DFT results

| Formula | Space group | System | measured | Method | Result |
|---|---|---|---|---|---|
| Pt (platinum) | Fm3̄m | - | Debye temperature 230 K (fcc) | r2SCAN | Debye temperature from elastic constants 212.5 K |
| Mg₃P₂ (magnesium phosphide) | P3̄m1 | - | - | PBE+SOC | hole effective mass (harmonic mean over directions) 0.304 m_0 |
| ordered Ga₀.₅Al₀.₅N | P3m1 | +2% biaxial strain in the (0001) plane | - | PBEsol | perpendicular strain ε⊥ along the (0001) normal -1.037 % |
| zinc-blende cadmium telluride | F4̄3m | - | band gap 1.44 eV (298 K) | GLLB-SC | calculated bandgap energy 1.4 eV |
| LaAuGe | P63mc | - | - | PET-OMAD-S (machine-learned potential) | E_f -0.9 eV per atom |
| zinc-blende ZnTe | - | -3.6% biaxial strain in the (001) plane | unstrained ZnTe (cubic (Td), F-43m): electron mass 0.12 m_e (single crystal) | revPBE+D3(BJ) | CBM effective mass 0.10 m_0 |
| AlCNb₂ MAX phase | - | -4.5% biaxial strain in the (10-10) plane, other dimensions held | - | PBEsol | electron-phonon interaction constant lambda 0.304; electronic mean free path ℓ at 300 K 12.04 nm |
| Ru₂TaTi | P4/mmm | - | - | PBEsol | density 12.06 g/cm3; mean NN distance 2.681 Å; lattice constant a 4.369 Å; lattice parameter c 3.109 Å; mean bond length between the Ta site and its 8 nearest neighbours 2.681 Å |